Calculated properties

| formula | symmetry | method | result |
|---|---|---|---|
| scheelite-type LiErF4 | - | r2SCAN | conduction-band effective mass parallel to the ab plane 0.58 m0; m_e*[001] 0.63 m0 |
| Ir3B2 | Fdd2, no. 43 | r2SCAN | volume per atom 11.9 Å³/atom |
| Sr2IrPdAl4 | Amm2, no. 38 | r2SCAN | bandwidth of hyperbolic dispersion 0.00 eV; mean imaginary dielectric constant ε₂ due to interband transitions at wavelengths of 800 to 2500 nm 31 |
| ordered In1.5Ga0.5Bi | Pmc21, no. 26 | r²SCAN+rVV10 | In 5s electron count per atom (filled states) 1.4; occupied In 5s band center relative to the Fermi level -4.62 eV; In 5p electron count per atom (filled states) 1.6; Ga 4s electron count per atom (filled states) 1.6; occupied Ga 4s band center relative to the Fermi level -4.93 eV; Ga 4p electron count per atom (filled states) 1.6 |